Simulation summary

Calculations on a free-standing (101) slab of polar orthorhombic (Pca21) HfO$_{2}$ with 8 cation layers (P ∥ c, 1 × (3 O → 2 N) on each face per 36 Å² cell, ± faces defined by the as-cut P) with PBEsol on r²SCAN+rVV10 geometries (remark: not checked against measurements; the film left that phase as it relaxed, and what it became depends on the search; the bare film is only metastable) yield a reaction energy per 3 O replaced by 2 N in the bare film, consuming NH$_{3}$ and releasing H$_{2}$O (negative if favorable) of 3.467 eV.

Calculations on a free-standing (001) slab of polar orthorhombic (Pca21) Hf$_{0.5}$Zr$_{0.5}$O$_{2}$ with 6 cation layers (polar axis: c, cation order: alternating Hf/Zr planes, HF uptake per face: 1 per 26 Å² cell, face labels: by as-cut polarization) with one-shot HSE06 on r²SCAN+rVV10 orbitals and geometries (remark: not checked against measurements; the film left that phase as it relaxed, and what it became depends on the search; rough, as the bare film leaves this phase) yield a reaction energy per HF taken up by the bare film (negative if exothermic) of -2.180 eV.

With r²SCAN+rVV10, we obtain for a free-standing (001) film of 6 cation layers cut from polar orthorhombic (Pca21) ZrO2 (polar axis c, with 1 × (O replaced by NH) on each face per 27 Å² cell, faces named by its polarization as cut) (remark: not checked against measurements; the film left that phase as it relaxed, and what it became depends on the search; rough, as the bare film leaves this phase) a formation energy per NH replacing one O of the pristine slab, using NH$_{3}$ and producing H$_{2}$O (negative if favorable) of 1.139 eV.